compound & symmetry & system & functional & remark & result \\
\hline
BaLa$_{2}$Nb$_{2}$O$_{9}$ (barium lanthanum niobium oxide) & I4/mmm, no. 139 & -0.5% uniaxial strain along [100] & hybrid DFT (HSE06) & - & unit-cell parameter c 25.16 Å; crystallographic density D$_{x}$ 6.264 g/cm³; mean nearest-neighbour distance 2.113 Å; shortest O–neighbor distance in the first coordination shell 1.827 Å; first-shell O bond distance (max.) 2.345 Å; mean strain normal to the load axis 0.168 % \\
TiV$_{2}$Mo intermetallic & Immm, no. 71 & on the lattice of TiV2Cr & MACE-MPA-0 (machine-learned potential) & - & Hill-averaged shear modulus G$_{H}$ 39.99 GPa; Young's modulus (Voigt–Reuss–Hill average) 113.8 GPa; VRH Poisson's ratio 0.423; isotropic aggregate V$_{P}$ 6.348 km s⁻¹; transverse sound velocity v$_{t}$ of the polycrystalline aggregate 2.317 km s⁻¹; Debye temperature (elastic) 327.4 K \\
AgH$_{2}$OCl & Pmma, no. 51 & - & DFT (r2SCAN) & - & m$_{e}$* 0.38 m_e \\
V$_{2}$MoSe$_{6}$ (vanadium molybdenum selenide) & P-6m2, no. 187 & - & rev-vdW-DF2 & - & maximum spin magnetic moment on a single atom 0.834 μB \\
Cs$_{3}$CrO$_{8}$ (cesium chromium oxide) & I-42m, no. 121 & - & hybrid DFT (HSE06) & - & maximum spin magnetic moment on a single atom 1.153 μB \\
C6GeSi5 & P3m1 & - & DFT (r2SCAN) & - & average volume per atom 11.0 Å³ per atom \\
TiZrSe$_{2}$H$_{2}$Br$_{2}$ & R3m, no. 160 & -2.25% biaxial strain in the (0001) plane, other dimensions held & GW (G0W0 from r²SCAN) & - & calculated smallest valence-to-conduction band gap at the same k-point 2.651 eV \\
Al$_{2}$Si$_{2}$O$_{7}$ & Fd-3m, no. 227 & - & DFT (r2SCAN) & doubtful: two programs disagree under PBEsol & calculated bandgap 4.55 eV \\